DFT results

At the DFT (PBEsol) level, MoPtPdSi3 (P4mm) (at 20 GPa) shows a V/N of 13 Å³ per atom. According to PET-OMat-S (machine-learned potential), ordered In0.8Ga0.2Sb (No. 166) (under an applied pressure of 1 GPa) has a V/N of 27 Å³ per atom. According to DFT (r2SCAN), AsBi6PSc8 (No. 71) (+0.5% (100) biaxial strain) has a V/N of 25 Å³ per atom. At the hybrid DFT (HSE06) level, La8Pt2S3Se2Te (No. 12) (-2.25% (100) biaxial strain) shows a V/N of 27 Å³ per atom. At the DFT (PBEsol) level, PRhTi (No. 62) shows a V/N of 13 Å³ per atom. At the hybrid DFT (HSE06) level, Al3In4Sb7 (No. 160) (R3m ordering, 14% unlike pairs) shows a V/N of 33 Å³ per atom. According to DFT (r2SCAN), F6InLi2Na (No. 146) has a V/N of 11 Å³ per atom. At the r²SCAN-L level, CaAlF6 (Fm-3m) shows a V/N of 16 Å³ per atom.